Calculated properties

crystal  space group  case  theory  remark  result
dissociation of adsorbed SiCl2I2 into SiCl2I* and I* on Si-terminated t-MoSi2(112) (tetragonal)  -  -  RPBE//rev-vdW-DF2  -  transition-state level on the energy profile, with the gas-phase reactant as zero 0.27 eV
a-Ta2O5 with a surface OH coverage of 4.7 per nm²  -  reaction [C2H5O]* + Ru(EtCp)2 → EtCp* + [C2H5O]Ru(EtCp) (Ru(EtCp)2 = bis(ethylcyclopentadienyl)ruthenium) at a full inhibitor layer of ethanol (bound by EtOH + OH* → C2H5O* + H2O; 4.7 per nm²), less one molecule per cell,, 1.27 nm² supercell, gas pressure 10 Pa  transition-state theory on rev-vdW-DF2//r²SCAN+rVV10  not checked against measurements; no saddle was found; one patch of a glass that a learned potential made; the products lie above the transition state; the slab has a lower form; with estimated vibrations  log10 of the net rate per site in s⁻¹ at 150 °C, ignoring competing reactions -26.6; log10 of the net rate per site in s⁻¹ at 250 °C, ignoring competing reactions -20.8; log10 of the net rate per site in s⁻¹ at 350 °C, ignoring competing reactions -16.9
(001)-oriented tetragonal SrTiO3 with a clean SrO-terminated surface  -  etch step CH3Cl(g) → CH3 (on 1 O and 1 Sr) + Cl (on 2 Sr) (CH3Cl breaking its C-Cl bond), periodic surface cell, 1.21 nm² in area  r²SCAN+rVV10  not checked against measurements  adsorption energy of the reactant in the initial state, negative when bound -0.47 eV; ΔE_rxn (separated reactants → product) -1.91 eV
(0001) face of beta-Si3N4 bearing, per square nanometer, 6.0 F and 6.0 NH, then modified by adsorption of 2.7 HF per square nanometer  -  removal of one surface atom as SiF4(g), periodic surface cell, 1.50 nm² in area  HSE06//r²SCAN+rVV10  not checked against measurements; a rebuilt layer, which a real surface needn't reach; an upper bound  energy cost of removal at the easiest site found, with any ligands abstracted from the surface -0.47 eV
splitting of CHNC(CH3)NC* into co-products CH3C(N)NC* and CH* on the (111) face of iridium  -  -  RPBE//rev-vdW-DF2  not checked against measurements  Δ_rE for separately adsorbed species 0.17 eV
reaction Hdmpd* → dmpd* + H* on Ru(0001)  -  Hdmpd: 2,4-dimethyl-1,3-pentadiene, dmpd: 2,4-dimethylpentadienyl  optB88-vdW//rev-vdW-DF2  not checked against measurements  Δ_rE for separately adsorbed species -0.40 eV
layered Ruddlesden-Popper perovskite Ba2ZrO4  -  stress-free, space group P42/ncm, the ideal Ruddlesden-Popper cell's axes a ≤ b, single domain at 0 K and fixed strain  PBEsol  not checked against measurements; functionals give different space groups  large-signal permittivity along b over ±1 MV/cm 50.7; field-induced polarization along b at 1 MV/cm 4.40 μC/cm²; b-axis energy storage density (ESD) at 1 MV/cm 2.23 J/cm³
a-SiO2 with a surface OH coverage of 4.1 per nm²  -  reaction O-H* + Hf(NEtMe)4 → O-Hf(NEtMe)3* + HNEtMe (Hf(NEtMe)4 = tetrakis(ethylmethylamido)hafnium) at a full inhibitor layer of (dimethylamino)trimethylsilane (bound by SiMe3(NMe2) + H* → SiC3H9* + C2H7N; 2.8 per nm²), 1.45 nm² supercell, gas pressure 10 Pa  transition-state theory on optB88-vdW//r²SCAN+rVV10  not checked against measurements; an unconfirmed saddle; one patch of a glass that a learned potential made; the separated products may be too high; the slab has a lower form; with estimated vibrations  log10 of the net rate per site in s⁻¹ at 150 °C, ignoring competing reactions -18.4; log10 of the net rate per site in s⁻¹ at 250 °C, ignoring competing reactions -16.4; log10 of the net rate per site in s⁻¹ at 350 °C, ignoring competing reactions -15.0
reaction TaBr5(g) + Si2Cl6(g) + 11/2 H2(g) → TaSi2(s) + 5 HBr(g) + 6 HCl(g)  -  -  ωB97M-V with measured sublimation enthalpies and rev-vdW-DF2's formation energy of the solid  this method missed its lab check  ΔH(298 K) of reaction 5.99 eV
Ce-substituted Pca2₁ ZrO2, 6.25% of cation sites  -  one Zr30Ce2O64 quasi-random supercell as a single-domain (111) film, equibiaxial strain of -3%, Voigt axes set with 1 on the long axis and 3 on the polarization vector counted from the fluorite structure  r2SCAN  not checked against measurements  elastic stiffness C11 404 GPa; elastic stiffness C22 400 GPa; elastic stiffness C33 382 GPa; elastic stiffness C23 138 GPa; elastic stiffness C13 138 GPa; elastic stiffness C12 173 GPa
an adlayer of atomic N on W(110)  -  1.14 nm² cell  rev-vdW-DF2  the surface itself rearranges; a forced packing, past saturation  surface work function at 16.7 adsorbates/nm² 6.80 eV; mean net charge per adsorbate from Bader analysis, coverage 16.7 per nm² -1.20 e
anatase TiO2 with 1 Y for Ti and 1 Ta for Ti in 16 formula units  -  lowest arrangement found, stress-free, space group P1, the ideal anatase cell's axes a ≤ b  PBEsol  the same calculation in r2SCAN+rVV10 missed its lab check; the cell is polar, so this may be a frozen ferroelectric's response  soft phonon frequency for polarization along a 238 cm-1; frequency of the soft mode polarized along b 232 cm-1; c-axis soft-mode frequency 305 cm-1; soft-mode dielectric strength normalised to the sum over all polar phonons (E ∥ a) 0.36; Δε_soft/ε_ion along b 0.12; fractional soft-mode contribution to ε_ion along c 0.23
AlBr3 adsorption complex on clean Cu(111)  -  coverage 1.14 × 10¹⁴ cm⁻², molecular state  vdW-DF2  -  shortest Al-Cu bond length between adsorbate and surface 2.69 Å
C adatom on free-standing monolayer black phosphorus  -  -  HSE06  the same atoms are lower as another defect; the spin is unsure; such sites, shapes and spins missed their lab check  net spin magnetic moment (q = 0) 0.0 μ_B
HfZrO4  P21  interstitial Ti, an ordered alloy  r2SCAN  the spin is unsure; a lower state may be missing  no. of unpaired electrons for defect charge +4 0.0; no. of unpaired electrons for defect charge +3 1; no. of unpaired electrons for defect charge +2 2; no. of unpaired electrons for defect charge +1 1; no. of unpaired electrons for defect charge 0 0.0
amorphous InGaZnO4 (cooled at 270 K/ps)  -  H atom (of a hydroxyl; nearest O at 0.983 and 1.79 Å; its O has Ga at 1.87 Å (which has 4 O), In at 2.26 Å (6 O)) at interstitial H (charge +1; as a hydroxyl; nearest metals Ga at 2.4 Å, Ga at 2.6 Å, In at 2.7 Å, In at 2.8 Å and Ga at 2.9 Å)  r2SCAN  such values missed their lab check, which had only other elements; a learned potential made the glass  C_Q (e²qQ/h) of ²H 0.234 MHz; asymmetry parameter η of the electric field gradient tensor 0.07